[PET-OMAD-S (machine-learned potential)] CNNbTa (P31m, no. 157): VRH shear modulus G = 162.2 GPa, polycrystalline Young's modulus (Hill) = 409.3 GPa, elastic tensor component C11 = 479.0 GPa, elastic tensor component C12 = 165.6 GPa, elastic tensor component C13 = 161.4 GPa, elastic tensor component C33 = 664.1 GPa
[DFT (PBEsol)] tin dioxide, ultrathin sheet: mean in-plane stiffness (2D Young's modulus) = 123.7 N/m
[HSE06@PBE] BaO6SnSrZr (F-43m, no. 216): calculated E_gap = 6.08 eV
[DFT (PBE)] O6RuSr2Ti (P4/mmm, no. 123), at a pressure of 4 GPa: length of lattice vector a = 3.899 Å, lattice parameter c = 7.878 Å, mass density = 5.825 g/cm^3, mean nearest-neighbour distance = 2.105 Å, d_min(Sr–first shell) = 2.745 Å, distance from strontium to the furthest atom in its first coordination sphere = 2.798 Å
[PET-MAD-S 1.6 (machine-learned potential)] Cl6CsPb2Rb (P4/mmm, no. 123): cell volume per atom = 36.3 Å3/atom
[vdW-DF2] H2INaO2 (Cmcm, no. 63), lattice parameters set to NaIO2F2 values (remark: doubtful): electron effective mass = 0.79 m0
[r2SCAN meta-GGA] ordered GaAs0.2Sb0.8 (P4/mmm, no. 123): formation enthalpy = 0.26 eV per atom
[DFT-LDA] AsGa3P2 (Imm2, no. 44): cell volume per atom = 20.8 Å3/atom